crystal; symmetry; method; energy of formation [eV/atom]; measured
hexagonal Ta₄AuSiC₂; P-6m2; DFT-r2SCAN; -0.5; -
orthorhombic V₂MnSi₆; C222; DFT-r2SCAN; -0.4; -
triclinic Na₅H₇Se₄O₁₈; P-1; DFT-r2SCAN; -1.2; -
monoclinic Co₂Ni₈Zn; C2/m; DFT-r2SCAN; 0.0; -
tetragonal Rb₂US₄; I4/mmm; r2SCAN+rVV10; -1.5; -
monoclinic La₃Ni₂Si₄; C2/m; DFT-r2SCAN; -0.8; -
CaLa3Al8; R3m; DFT-r2SCAN; -0.5; -
triclinic C₁₄H₁₄Cl₂FeN₃O₃; P-1; r2SCAN+rVV10; -0.3; -
monoclinic Ag₂FeSbO₆; P2₁/c; r2SCAN+U; -1.0; -
C4H4BrCuO4PS; P21/c; r2SCAN+rVV10; -0.6; -
AgAu14Al; P4/mmm; DFT-r2SCAN; -0.1; -
orthorhombic CrAl₃; Pmmn; DFT-r2SCAN; -0.2; CrAl3 (phase not stated): formation enthalpy -12 kcal/mol (298 K)
tetragonal Cs₂SbCl₆; I4₁/amd; r2SCAN+rVV10; -1.7; -
orthorhombic MgIrSi; Pnma; DFT-r2SCAN; -0.8; -
monoclinic Mg₄PtBi; C2/c; DFT-r2SCAN; -0.4; -
tetragonal La₉YSn₂; P4/mmm; DFT-r2SCAN; -0.3; -
rhombohedral LaPt₄CuGa₂; R-3m; DFT-r2SCAN; -0.8; -
trigonal SrMgCu₂Ge₂; P-3m1; DFT-r2SCAN; -0.4; -
monoclinic MnPtCu₄; C2/m; DFT-r2SCAN; -0.2; -
cubic Rb₆BaI₈; Fm-3m; r2SCAN+rVV10; -1.8; -
tetragonal Pd₂Pt₅Al; I4/mmm; DFT-r2SCAN; -0.4; -
monoclinic KCdPS₄; P2₁/m; r2SCAN+rVV10; -0.8; -
tetragonal Zr₂Pt₄AlSi₃; P-4m2; DFT-r2SCAN; -1.0; -
YHf2NiCu2Al3; Amm2; DFT-r2SCAN; -0.5; -
trigonal CaMg₃Al₈; P3m1; DFT-r2SCAN; -0.1; -
orthorhombic LaSc₃Ga₄; Pmma; DFT-r2SCAN; -0.6; -
monoclinic K₃MoO₃(PO₄); C2/m; DFT-r2SCAN; -2.4; -
monoclinic K₃Nd₂ErO₆; C2/m; DFT-r2SCAN; -2.9; -
KTlMgBr4; P21/m; r2SCAN+rVV10; -1.5; -
monoclinic RbBiIF₃; C2/m; DFT-r2SCAN; -2.3; -
orthorhombic LuPtSi; Pnma; DFT-r2SCAN; -1.3; -
orthorhombic ordered Hf₀.₅Ti₀.₅Cu₂; Cmmm; DFT-r2SCAN; -0.1; -